Computed values

[r2SCAN] CdTe2Zn [I-42d]: NLO coefficient d_powder = 51.9 pm/V, maximum second-order NLO coefficient d for co-polarized fundamental and SH waves = 71.0 pm/V, Miller δ = 0.172 pm/V
[r2SCAN] NbOBr3 [P-421m]: NLO coefficient d_powder = 0.17 pm/V, maximum second-order NLO coefficient d for co-polarized fundamental and SH waves = 0.23 pm/V, Miller δ = 0.004 pm/V
[r2SCAN] AlGeP [P3m1]: NLO coefficient d_powder = 18.6 pm/V, maximum second-order NLO coefficient d for co-polarized fundamental and SH waves = 43.8 pm/V, Miller δ = 0.027 pm/V
[r2SCAN] ferroelectric rubidium dihydrogen phosphate [Fdd2]: NLO coefficient d_powder = 0.39 pm/V, maximum second-order NLO coefficient d for co-polarized fundamental and SH waves = 0.65 pm/V, Miller δ = 0.204 pm/V
[r2SCAN] lithium aluminum selenide (LiAlSe2) [Pna21]: NLO coefficient d_powder = 3.45 pm/V, maximum second-order NLO coefficient d for co-polarized fundamental and SH waves = 5.58 pm/V, Miller δ = 0.077 pm/V
[r2SCAN] weberite-type O7TaY3 [C2221]: NLO coefficient d_powder = 0.13 pm/V, maximum second-order NLO coefficient d for co-polarized fundamental and SH waves = 0.18 pm/V, Miller δ = 0.004 pm/V
[r2SCAN] BGO (bismuth germanate): NLO coefficient d_powder = 1.58 pm/V, maximum second-order NLO coefficient d for co-polarized fundamental and SH waves = 2.16 pm/V, index of refraction (n) = 2.051, Miller δ = 0.048 pm/V [experiment: refractive index 2.097 (single crystal, at 633 nm)]
[r2SCAN] GaIrS2Sn [Cm]: NLO coefficient d_powder = 105 pm/V, maximum second-order NLO coefficient d for co-polarized fundamental and SH waves = 161 pm/V, Miller δ = 0.092 pm/V
[r2SCAN] calcium sulfate (CaSO4) [P6222]: NLO coefficient d_powder = 0.00 pm/V, maximum second-order NLO coefficient d for co-polarized fundamental and SH waves = 0.00 pm/V
[r2SCAN] Se4SnSr3 [Pmm2]: NLO coefficient d_powder = 206 pm/V, maximum second-order NLO coefficient d for co-polarized fundamental and SH waves = 365 pm/V, Miller δ = 0.745 pm/V
[r2SCAN] Ag2BeGeO4 [I-4]: NLO coefficient d_powder = 11.7 pm/V, maximum second-order NLO coefficient d for co-polarized fundamental and SH waves = 16.0 pm/V, Miller δ = 0.316 pm/V
[r2SCAN] Mg2MoN4Zn [I-42m]: NLO coefficient d_powder = 9.66 pm/V, maximum second-order NLO coefficient d for co-polarized fundamental and SH waves = 13.2 pm/V, Miller δ = 0.096 pm/V
[r2SCAN] Ba3GeO5 [R3m]: NLO coefficient d_powder = 1.55 pm/V, maximum second-order NLO coefficient d for co-polarized fundamental and SH waves = 2.28 pm/V, Miller δ = 0.116 pm/V
[r2SCAN] B3LiS6Sr [Cc]: NLO coefficient d_powder = 3.19 pm/V, maximum second-order NLO coefficient d for co-polarized fundamental and SH waves = 4.86 pm/V, Miller δ = 0.110 pm/V
[r2SCAN] ZnHfN2 [P3m1]: NLO coefficient d_powder = 8.75 pm/V, maximum second-order NLO coefficient d for co-polarized fundamental and SH waves = 12.6 pm/V, Miller δ = 0.032 pm/V
[r2SCAN] Ba2O9SrTi3 [Cmm2]: NLO coefficient d_powder = 11.8 pm/V, maximum second-order NLO coefficient d for co-polarized fundamental and SH waves = 14.3 pm/V, Miller δ = 0.130 pm/V
[r2SCAN] strontium magnesium fluoride (SrMgF4) [Cmc21]: NLO coefficient d_powder = 0.03 pm/V, maximum second-order NLO coefficient d for co-polarized fundamental and SH waves = 0.06 pm/V, Miller δ = 0.022 pm/V
[r2SCAN] AlAs3O9 [Cc]: NLO coefficient d_powder = 1.12 pm/V, maximum second-order NLO coefficient d for co-polarized fundamental and SH waves = 1.56 pm/V, Miller δ = 0.145 pm/V
[r2SCAN] In3O4P [P63]: NLO coefficient d_powder = 15.7 pm/V, maximum second-order NLO coefficient d for co-polarized fundamental and SH waves = 33.9 pm/V, Miller δ = 0.082 pm/V
[r2SCAN] C4H14Cl2NO8Sm [P21]: NLO coefficient d_powder = 0.34 pm/V, maximum second-order NLO coefficient d for co-polarized fundamental and SH waves = 0.48 pm/V, Miller δ = 0.092 pm/V
[r2SCAN] LaYO2Te [I4mm]: NLO coefficient d_powder = 1.99 pm/V, maximum second-order NLO coefficient d for co-polarized fundamental and SH waves = 2.77 pm/V, Miller δ = 0.013 pm/V
[r2SCAN] Nb3O24P6Sb [R3]: NLO coefficient d_powder = 4.06 pm/V, maximum second-order NLO coefficient d for co-polarized fundamental and SH waves = 5.87 pm/V, Miller δ = 0.250 pm/V
[r2SCAN] 14H-silicon carbide: NLO coefficient d_powder = 6.10 pm/V, maximum second-order NLO coefficient d for co-polarized fundamental and SH waves = 10.9 pm/V, Miller δ = 0.035 pm/V
[r2SCAN] CNGS (CNGS): NLO coefficient d_powder = 0.66 pm/V, maximum second-order NLO coefficient d for co-polarized fundamental and SH waves = 0.96 pm/V, Miller δ = 0.050 pm/V